First-principles data

* gaseous HfCl3, name: hafnium trichloride: PBE0-D3(BJ)//ωB97X-D3(BJ) (remark: not checked against measurements) vertical IP 8.06 eV, IE_ad 7.75 eV, electron affinity (vertical) 1.19 eV, electron affinity E(optimized neutral) − E(optimized anion) 1.20 eV, VDE of the anion 1.32 eV
* gaseous MoBr(CO)3, name: bromotricarbonylmolybdenum: ωB97M-V//ωB97X-D3(BJ) (remark: not checked against measurements) vertical IP 8.65 eV, IE_ad 8.11 eV, electron affinity (vertical) 2.91 eV, electron affinity E(optimized neutral) − E(optimized anion) 3.26 eV, VDE of the anion 3.66 eV
* gaseous LiF, name: lithium fluoride: PBE0-D3(BJ)//ωB97X-D3(BJ) (remark: not checked against measurements) vertical IP 11.45 eV, IE_ad 10.90 eV, electron affinity (vertical) 0.44 eV, VDE of the anion 0.49 eV
* gaseous PH2(OiPr), name: isopropoxyphosphine: B2GP-PLYP-D3(BJ)//ωB97X-D3(BJ) (remark: not checked against measurements) vertical IP 9.63 eV, IE_ad 8.46 eV
* gaseous CrO2H(OiPr), name: hydrido(isopropoxo)dioxochromium: B2GP-PLYP-D3(BJ)//ωB97X-D3(BJ) (remark: not checked against measurements; the double hybrid and the other functionals disagree; spin-contaminated; an electronic state is unsure) vertical IP 14.31 eV
* gaseous GaF(NH2), name: amidofluorogallium: r2SCAN-D4//ωB97X-D3(BJ) (remark: not checked against measurements) vertical IP 9.21 eV, IE_ad 7.99 eV, electron affinity (vertical) 1.54 eV, electron affinity E(optimized neutral) − E(optimized anion) 1.98 eV, VDE of the anion 2.33 eV
* gaseous Ru(C4H6)(CO)3, name: (butadiene)tricarbonylruthenium: ωB97M-V//ωB97X-D3(BJ) (remark: not checked against measurements) vertical IP 8.30 eV, IE_ad 7.54 eV, adiabatic electron affinity including structural rearrangement of the anion 0.30 eV, VDE of the anion after isomerisation 2.26 eV
* gaseous MoO2Cl(OEt), name: chloro(ethoxo)dioxomolybdenum: CCSD(T)//ωB97X-D3(BJ) (remark: not checked against measurements) vertical IP 11.31 eV, electron affinity (vertical) 0.81 eV, electron affinity E(optimized neutral) − E(optimized anion) 1.88 eV, VDE of the anion 2.50 eV
* gaseous SiH2(OSiMe3), name: dihydrido(trimethylsiloxo)silicon: PBE0-D3(BJ)//ωB97X-D3(BJ) (remark: not checked against measurements) vertical IP 7.89 eV, IE_ad 6.75 eV, electron affinity (vertical) 0.47 eV, electron affinity E(optimized neutral) − E(optimized anion) 1.20 eV, VDE of the anion 1.95 eV
* gaseous TiCl3(SMe), name: trichloro(methanethiolato)titanium: B2GP-PLYP-D3(BJ)//ωB97X-D3(BJ) (remark: not checked against measurements) vertical IP 9.71 eV, IE_ad 9.22 eV, electron affinity (vertical) 1.85 eV, electron affinity E(optimized neutral) − E(optimized anion) 2.35 eV, VDE of the anion 2.63 eV
* gaseous SnI3, name: tin triiodide: PBE0-D3(BJ)//ωB97X-D3(BJ) (remark: not checked against measurements) vertical IP 8.20 eV, IE_ad 7.71 eV, electron affinity E(optimized neutral) − E(optimized anion) 3.80 eV
* gaseous TaCl5(NHMe2), name: pentachloro(dimethylamine)tantalum: ωB97M-V//ωB97X-D3(BJ) (remark: not checked against measurements; far from the other functionals) vertical IP 10.66 eV
* gaseous Pt(PF3)2, name: bis(trifluorophosphine)platinum: PBE0-D3(BJ)//ωB97X-D3(BJ) (remark: not checked against measurements) vertical IP 9.19 eV, IE_ad 8.52 eV, electron affinity (vertical) 0.76 eV, electron affinity E(optimized neutral) − E(optimized anion) 1.13 eV, VDE of the anion 1.47 eV
* gaseous CHBrI2, name: bromodiiodomethane: r2SCAN-D4//ωB97X-D3(BJ) (remark: this method's mean absolute error is over its lab check's limit) vertical IP 8.91 eV
* gaseous GaMe3(AsH3), name: (arsine)trimethylgallium: CCSD(T)//ωB97X-D3(BJ) (remark: not checked against measurements) vertical IP 9.14 eV, IE_ad 8.11 eV
* gaseous tBuOH, name: tert-butanol: r2SCAN-D4//ωB97X-D3(BJ) (remark: this method's mean absolute error is over its lab check's limit) vertical IP 9.83 eV
* gaseous ReS, name: rhenium monosulfide: PBE0-D3(BJ)//ωB97X-D3(BJ) (remark: not checked against measurements; a ground state's spin is unsure) vertical IP 8.07 eV, IE_ad 8.02 eV
* gaseous Pt(OH), name: hydroxoplatinum: B2GP-PLYP-D3(BJ)//ωB97X-D3(BJ) (remark: not checked against measurements) vertical IP 9.38 eV, IE_ad 9.27 eV, electron affinity (vertical) 1.89 eV, electron affinity E(optimized neutral) − E(optimized anion) 1.91 eV, VDE of the anion 1.97 eV
* gaseous NiCl2(SMe2), name: dichloro(dimethyl sulfide)nickel: B2GP-PLYP-D3(BJ)//ωB97X-D3(BJ) (remark: not checked against measurements) vertical IP 9.63 eV, electron affinity (vertical) 2.57 eV, electron affinity E(optimized neutral) − E(optimized anion) 2.67 eV, VDE of the anion 2.81 eV
* gaseous cyclohexanone: r2SCAN-D4//ωB97X-D3(BJ) (remark: this method's mean absolute error is over its lab check's limit) vertical IP 8.81 eV
* gaseous Mg(NH2)(NEt2), name: amido(diethylamido)magnesium: r2SCAN-D4//ωB97X-D3(BJ) (remark: not checked against measurements) vertical IP 7.01 eV, IE_ad 6.79 eV, electron affinity E(optimized neutral) − E(optimized anion) 0.31 eV, VDE of the anion 1.01 eV
* gaseous MoOCl, name: chlorooxomolybdenum: r2SCAN-D4//ωB97X-D3(BJ) (remark: not checked against measurements) vertical IP 8.55 eV, IE_ad 8.37 eV, electron affinity (vertical) 1.21 eV
* gaseous ZnCl2, name: zinc dichloride: PBE0-D3(BJ)//ωB97X-D3(BJ) vertical IP 11.31 eV
* gaseous CF3COF, name: trifluoroacetyl fluoride: CCSD(T)//ωB97X-D3(BJ) vertical IP 13.10 eV, IE_ad 12.40 eV, electron affinity E(optimized neutral) − E(optimized anion) 0.45 eV